DFT results

InSb by r2SCAN -> −ε′/ε″ (250 nm) 0.22, optical reflectance for 250 nm light 48 %, luminous transmittance in daylight (10 nm film) 31 %, reflectance difference between polarizations at 250 nm 0 points
GaLiGe in P6$_3$mc by r2SCAN -> −ε′/ε″ (250 nm) 1.08, optical reflectance for 250 nm light 68 %, luminous transmittance in daylight (10 nm film) 13 %